Simulation summary

Zr2PtS6 (P-31m), +1% biaxial strain in the (0001) plane by HSE06+D3 => unit cell dimension a 6.217 Å, unit-cell edge length c 6.053 Å, density 4.670 g/cc, mean nearest-neighbor separation 2.446 Å, smallest first-neighbour distance of platinum 2.414 Å, longest Pt bond length in the first coordination shell 2.414 Å
NbMoTe4 (Amm2, #38), +0.8% uniaxial strain along [100] by r²SCAN+rVV10 => unit cell dimension a 3.686 Å, length of lattice vector b 13.84 Å, unit-cell edge length c 6.243 Å, density 7.293 g/cc, mean nearest-neighbor separation 2.741 Å, smallest first-neighbour distance of niobium 2.784 Å
Au8In2Bi (P-1, #2), -1.6% biaxial strain in the (100) plane by DFT-r2SCAN => unit cell dimension a 5.477 Å, length of lattice vector b 5.628 Å, unit-cell edge length c 7.892 Å, density 14.89 g/cc, mean nearest-neighbor separation 2.815 Å, smallest first-neighbour distance of gold 2.736 Å
YPd (Cmcm, #63) by DFT-r2SCAN => unit cell dimension a 3.748 Å, length of lattice vector b 10.50 Å, unit-cell edge length c 4.550 Å, density 7.247 g/cc, mean nearest-neighbor separation 2.904 Å, shortest Pd–X distance (X any atom) 2.892 Å
RbKAg2Cl6 (P-1), at 2 GPa by DFT-r2SCAN => unit cell dimension a 3.990 Å, length of lattice vector b 8.050 Å, unit-cell edge length c 8.591 Å, density 3.603 g/cc, mean nearest-neighbor separation 2.513 Å, smallest first-neighbour distance of potassium 2.957 Å
bromoform (CHBr3) (P63) by HSE06+D3 => unit cell dimension a 6.460 Å, unit-cell edge length c 7.355 Å, density 3.157 g/cc, mean nearest-neighbor separation 1.586 Å, smallest first-neighbour distance of carbon 1.084 Å, longest C bond length in the first coordination shell 1.084 Å
BaPb2Te3 (P-3m1), -1% biaxial strain in the (0001) plane by DFT-HSE06 => unit cell dimension a 4.681 Å, unit-cell edge length c 11.72 Å, density 6.974 g/cc, mean nearest-neighbor separation 3.308 Å, smallest first-neighbour distance of lead 3.278 Å, longest Pb bond length in the first coordination shell 3.280 Å
MgHg2S3 (Cc, #9), +2.4% uniaxial strain along [010] by DFT-HSE06 => unit cell dimension a 7.058 Å, length of lattice vector b 12.66 Å, unit-cell edge length c 7.081 Å, density 5.775 g/cc, mean nearest-neighbor separation 2.494 Å, smallest first-neighbour distance of sulfur 2.455 Å
GaInPAs (Pmm2, #25), at 2 GPa by DFT-HSE06 => unit cell dimension a 4.026 Å, length of lattice vector b 4.052 Å, unit-cell edge length c 5.769 Å, density 5.125 g/cc, mean nearest-neighbor separation 2.436 Å, smallest first-neighbour distance of phosphorus 2.389 Å
MgPb4Se4Te (I4mm, #107) by DFT-r2SCAN => unit cell dimension a 4.388 Å, unit-cell edge length c 30.46 Å, density 7.340 g/cc, mean nearest-neighbor separation 2.874 Å
ZrReS4, freestanding sheet by DFT-r2SCAN (remark: doubtful) => unit cell dimension a 3.318 Å
Sc2IrCoGa4 (Amm2, #38), -1% biaxial strain in the (001) plane by DFT-r2SCAN => unit cell dimension a 6.523 Å, length of lattice vector b 4.046 Å, unit-cell edge length c 9.633 Å, density 8.098 g/cc, mean nearest-neighbor separation 2.519 Å, smallest first-neighbour distance of iridium 2.525 Å
HfNb2MoC4 (C2/m, #12), +0.75% uniaxial strain along [001] by DFT-r2SCAN => unit cell dimension a 10.48 Å, length of lattice vector b 3.161 Å, unit-cell edge length c 5.554 Å, density 9.320 g/cc, mean nearest-neighbor separation 2.214 Å, smallest first-neighbour distance of niobium 2.197 Å
Nb3Co2NiSi3 (P3m1, #156), +2% uniaxial strain along [0001] by DFT-r2SCAN => unit cell dimension a 3.831 Å, unit-cell edge length c 10.76 Å, density 6.553 g/cc, mean nearest-neighbor separation 2.394 Å, smallest first-neighbour distance of cobalt 2.361 Å, longest Co bond length in the first coordination shell 3.003 Å
NpCl3 (neptunium(III) chloride) (P6_3/m, #176), +0.5% uniaxial strain along [0001] by DFT-PBEsol => unit cell dimension a 7.268 Å, unit-cell edge length c 4.215 Å, density 5.915 g/cc, mean nearest-neighbor separation 2.854 Å, smallest first-neighbour distance of chlorine 2.854 Å, longest Cl bond length in the first coordination shell 2.863 Å [measured: unstrained NpCl3 (P63/m): density = 5.58 g/cm³ (given as specific gravity); unstrained NpCl3 (hexagonal, P63/m): a = 7.405, c = 4.27 Å]
In2SnS (I-42d), +3% biaxial strain in the (001) plane by DFT-r2SCAN => unit cell dimension a 6.421 Å, unit-cell edge length c 12.35 Å, density 4.962 g/cc, mean nearest-neighbor separation 2.717 Å, smallest first-neighbour distance of tin 2.806 Å, longest Sn bond length in the first coordination shell 2.806 Å